Calculated properties

The (0001) face of hexagonal intermetallic MoFe3 (P6_3/mmc) (film thickness 8.1 Å) was studied in PBEsol, where its net magnetic moment μ equals 0.45 Bohr magnetons per atom.